Calculated properties

Calculations on a 4-atom Sn cluster on bare TaC(100) (lowest form found, unreacted with the surface) with RPBE (remark: the same calculation in r2SCAN+rVV10 missed its lab check) yield a −E_form per atom of the adsorbed cluster, relative to isolated adatoms (positive = stable) of 0.04 eV, an energy required to detach a single atom from the cluster onto the bare surface as an isolated adatom of 0.00 eV, a binding energy per atom relative to free atoms (positive = bound) of 2.90 eV and an E_frag (2 + 2 atoms, fragments adsorbed) of -0.11 eV.

Calculations on one impact of a neutral 75 eV Ar atom on Cl-terminated Si(100)-(2×1) (one Cl per dimer atom) (perpendicular incidence, target point 0.1 Å from the highest Si, line 0.75 Å from Cl lying 1.9 Å above the top and 0.10 Å from Si lying at the top, substrate at 0 K, depth zero at the host's highest atom and negative above it) with r2SCAN molecular dynamics (remark: one trajectory, not a mean) yield a projectile kinetic energy Ek at time 19.6 fs of 31.64 eV, a projectile kinetic energy Ek at time 24.5 fs of 30.91 eV, a projectile kinetic energy Ek at time 63.1 fs of 2.59 eV, a projectile kinetic energy Ek at time 176 fs of 1.51 eV, a projectile kinetic energy Ek at time 296 fs of 1.34 eV and a projectile kinetic energy Ek at time 392 fs of 1.42 eV.

With r2SCAN+rVV10, we obtain for the reaction Si-N + H2 → Si-H + H-N of one molecule with one Si-N bond in amorphous hydrogenated silicon carbonitride (a-SiCN:H) containing 21 at.% hydrogen (Si₄₆N₃₂C₂₆H₂₈ model) (at one 1.87 Å bond picked for a low transition state, with the attacked Si bonded to 3 N and 1 C, and the leaving N to 3 Si at angles of 108° and 133° to the bond, at the transition state) (remark: the glass is a bond-switching model) a Bader charge on the attacked Si atom of 2.92 e, a net atomic charge of the leaving N from Bader analysis of -2.12 e, a Bader charge on the attacking H atom of the molecule of -0.35 e and an AIM charge on the hydrogen atom being transferred of 0.23 e.

Calculations on adsorbed atomic B on the (100) surface of Cu [Fm-3m] (unreconstructed vicinal (9 -1 1) surface, steps along [011], 11.4 Å terraces, one B per 7.6 Å of step, B at the step bonded to 2 step-foot, 2 terrace and 1 step-edge Cu) with PBEsol (remark: converged only to about 0.04 eV) yield a ΔΦ relative to the clean surface of 0.05 eV.

Calculations on a Zn atom (bonded to 2 C, and to 2 O of the surface) of intact adsorbed ZnEt2 on bare monoclinic HfO2(001) (coverage 0.95 per nm²) with PBEsol ΔSCF on r2SCAN+rVV10 geometries (remark: its lab check passed, but had no case like this; the surface is metastable, as it has a lower form; its calibration, in a metal, may not carry over) yield a BE(Zn 2p3/2) relative to E_vac of the surface prior to adsorption (single-line experimental calibration) of 1026.80 eV.

Calculations on Te replacing O in corundum (Al₂O₃) (overall spin moment 1 μB when the defect charge is +3, 0 μB when it is +2, metastable arrangement when it is +2) with HSE06 (remark: one charge is never the lowest (negative U)) yield a (3+/2+) CTL above the VBM of 3.59 eV and a (3+/2+) CTL below the CBM of 4.53 eV.

Calculations on the gas-phase bond fission of MnCl(CO)₃ yielding Mn(CO)₃ + Cl with CCSD(T)//ωB97X-D3(BJ) (remark: not checked against measurements; some of this molecule's thresholds have a large triples correction; spin-contaminated) yield a ΔE_diss(0 K) of 4.56 eV.

With r2SCAN on HSE06 geometries, we obtain for a complex of Ca replacing Ga and Ge replacing Ga in β-Ga₂O₃ (charge +1, spin 1/2, on the Ga site with 4 O at a mean 1.84 Å and the Ga site with 6 O at a mean 2.00 Å, about C1 symmetry, nucleus: O with 3 Ga at 1.85 to 1.96 Å, 2.74 Å from the atom with the most spin) (remark: in a test radical the isotropic part was over 25% off the all-electron value) an a_iso(¹⁷O) of -10.7 MHz and an axial component of the ¹⁷O hyperfine tensor, (A∥ − A_iso)/2 of -10.6 MHz.

Calculations on a surface O atom (bonded to H and Si, and to Y of the adsorbate; donating an H bond to O; 0.1 Å below the adsorbate-free surface's top heavy atom) beside the adsorbed product of the step O-H* + YCp3 → O-Y(C5H5)2* + CpH on silanol-terminated SiO₂ (α-cristobalite, (101) face) with 4.9 single ≡Si–OH sites per nm² (at a coverage of 0.61/nm²) with HSE06 ΔSCF on r2SCAN+rVV10 geometries (remark: its lab check passed, but had no case like this; the product may have lower forms) yield a BE(O 1s) relative to E_vac of the surface prior to adsorption (single-line experimental calibration) of 539.03 eV and an O 1s BE shift from the substrate signal of 1.08 eV.

With HSE06, we obtain for an O atom (bonded to 1 H at 0.97 Å and 1 Si at 1.58 Å with an angle of 128°; bonded to the added H; 4.2 Å into the amorphous SiO2 from the interface) at an O vacancy with added H (charge +3; 4.6 Å into the amorphous SiO2 from the interface) in a stack of a-SiO₂/a-InGaZnO₄ stack (model 2) (remark: one small model of the interface; includes a wider rearrangement of the stack; atoms move off their sites; the passivant doesn't stay bonded at the defect) an IAO-derived net atomic charge q(O) in the ground state of -0.83 e.

Calculations on a Ga-site vacancy close to the SiO₂/GaN(1-100) interface (6.3 Å from the interface 1 plane, in GaN, coordinated to 4 N) with HSE06 (remark: one site in one model; a broken-symmetry spin state; this method missed its lab check) yield an effective correlation energy U (negative for negative-U behavior), charge state 0 of 0.73 eV.

Calculations on the reaction chd* → cyclo[CH2CHCHCHCHCH]* + H* on Ru(0001) precovered with 2.5 acac per nm² (1.59 nm² cell, acac: acetylacetonate, chd: 1,3-cyclohexadiene) with harmonic transition-state theory on rev-vdW-DF2 (remark: this method missed its lab check on clean surfaces' barriers; any barrier to entering the layer is left out; may be too fast, as any rise to the separated fragments isn't counted) yield a log10(sr) at 300 °C, with sr the reactive sticking coefficient without blocking by the layer of 0.0.

Calculations on Mn replacing Ti in anatase (TiO₂) (total magnetization (μB): 2 for q = +1, 3 for q = 0) with r2SCAN (remark: the same atoms are lower as another defect; the spin is unsure; may be a broken-symmetry spin state; the host also self-traps holes; from an extrapolated curve; such barriers missed their lab check, and real ones can be far lower) yield a classical hole trapping barrier from configuration-coordinate potential energy curves, defect charge 0 before capture of 0.17 eV and a hole capture barrier from Marcus theory (initial charge state 0) of 0.18 eV.

Calculations on a Si dangling bond with N_3 back-bonding and an added S, near the Si₃N₄/GaN interface on the polar faces (1.0 Å into amorphous Si₃N₄ from interface 2 (N face, (000-1), of GaN)) with HSE06 (remark: one site in one model; this method missed its lab check) yield an isotropic hyperfine coupling constant A_iso of the 33S nucleus with the most spin density, charge state 0 of 38.9 MHz.

With r2SCAN+rVV10 on rescaled rev-vdW-DF2 geometries, we obtain for the H_Al defect in the topmost plane of the Al-terminated (100) surface of NiAl (H relaxed to one side of the vacancy, including the energy of vacancy formation) (remark: the same calculation in rev-vdW-DF2 missed its lab check on pure metals; the clean slab may be magnetic; metastable, as the impurity lies lower away from the site) an E_f(H_Al) with μ_H = ½ E(H₂, g) and μ_Al from bulk Al of 0.83 eV.

Calculations on a Si atom (bonded to 1 H at 1.50 Å, 2 O at 1.64 Å and 1 Si at 2.28 Å; bonded to the added H; 0.5 Å into the amorphous SiO2 from the interface) at interstitial H (charge 0; spin moment 1 μB; 0.1 Å into the Si from the interface) in a stack of (001)Si/SiO₂ structure (model no. 2) with HSE06 ΔSCF (remark: atoms' shifts narrowly missed their lab check; one small model of the interface; the mean of any spin-split line; the frozen core made Si's shifts 12% too large in test molecules; includes this model's interface dipole) yield a Si 2p binding energy shift with respect to the average in the interior of defect-free silicon of 1.86 eV.